NiGe on SiGe(110) by r2SCAN meta-GGA → interface energy 1.07 J/m²
IrSn2/AlGaAs2(110) interface by r2SCAN meta-GGA → interface energy 0.95 J/m²
Gd3Si5/Si(110) interface, with segregated Sc by r2SCAN meta-GGA → interface energy 0.36 J/m²
Ag3Sb on CdTe(001) by r2SCAN meta-GGA → interface energy 0.44 J/m²